Computed values

compound & symmetry & case & method & result \\
\hline
Ca$_{2}$Y$_{6}$SbSe$_{7}$ & P6$_{3}$/mmc & - & r2SCAN meta-GGA & density 5.31 g cm⁻³; formation energy ΔE$_{cp}$ relative to the most competing phases 23 meV atom⁻¹; E$_{coh}$ per atom 5.06 eV atom⁻¹; DOS at E$_{F}$ 0.33 per eV per atom \\
(1 1 0) Dy$_{2}$IrAu surface & Fm$\bar{3}$m & - & r2SCAN meta-GGA & vacuum work function 3.4 eV \\
IrOs2Te6 & Pnma & compare: mixture & PBEsol against the same mixture relaxed again & PBEsol energy relative to the mixture of competing phases 17 meV atom⁻¹ \\
ZnTiN$_{2}$ (zinc titanium nitride) & P$\bar{4}$m2 & - & r2SCAN meta-GGA & volume 12 Å³ per atom \\
ZnAl$_{5}$As$_{6}$ & P31m & - & r2SCAN meta-GGA & hyperbolic bandwidth 0.00 eV; chroma C* 10; CIELAB L* 52; a* 0.00; yellowness (b*) -10; minimum ħω_p over polarizations 1.90 eV \\
LaRh$_{3}$Ga$_{2}$ & P6/mmm & - & r2SCAN meta-GGA & shear modulus 76 GPa; modulus of elasticity 196 GPa \\
MgTi$_{4}$N$_{5}$ & I4/m & - & r2SCAN meta-GGA & width of the transparency window above the lowest plasmon 0.14 eV; hyperbolic bandwidth 0.00 eV; chroma C* 41; CIELAB L* 62; a* 32; yellowness (b*) 26 \\
pyrochlore Y$_{2}$Pt$_{2}$O$_{7}$ & - & - & HSE06 hybrid DFT & total magnetic moment per atom 0.0 μB/atom \\
CsAlS$_{2}$ & C2/c & - & r2SCAN meta-GGA & E$_{f}$ -1.6 eV atom⁻¹ \\
BeSiSb$_{2}$ & I$\bar{4}$2d & - & r2SCAN meta-GGA & density 4.74 g cm⁻³; formation energy ΔE$_{cp}$ relative to the most competing phases 34 meV atom⁻¹; E$_{coh}$ per atom 3.36 eV atom⁻¹ \\
GaTiTaO$_{6}$ & P4$_{2}$nm & - & r2SCAN meta-GGA & computed electronic band gap 2.3 eV \\
Li$_{2}$B & Immm & - & r2SCAN meta-GGA & total magnetic moment per atom 0.0 μB/atom \\
Ga$_{3}$GeSbAs$_{2}$ & Imm2 & - & r²SCAN+rVV10 & volume 24 Å³ per atom \\
La5AuTe4 & I4/mmm & spin-orbit: if heavy & the Boltzmann equation for a metal (r²SCAN, scaled by Ziman's formula, with PBEsol's spin-orbit correction) & phonon-limited resistivity at 77 K from the Ziman formula (r2SCAN, including any spin-orbit correction) 23.43 micro-ohm cm \\
rock-salt barium monoxide & - & wavelength: 248, thickness: 2000, diameter: 80, bias: 5, gap: HSE06, bands: semilocal & HSE06, with r²SCAN's spin-orbit correction & computed photodiode E$_{g}$ 3.26 eV \\
LuSc$_{5}$Au$_{6}$Sb$_{8}$ & R3m & - & r²SCAN+rVV10 & E$_{f}$ -0.7 eV atom⁻¹ \\